Crystal; Symmetry; Case; Functional; Distance from Ru to its nearest atom (at the core) [Å]; Löwdin charge of Ru (at the core) [e]; Distance of its best site from the core's centre [Å]; Excess Voronoi volume of its best site in the clean core [%]
Ti; P6₃/mmc; Ru_Ti at the prismatic ⟨a⟩ edge dislocation, b = 1/3⟨11-20⟩, ξ ∥ [0001], gliding on (1-100), periodic images of the defect 9.2 Å apart along the line; GGA-PBEsol; 2.44; -0.11; 4.0; -2.1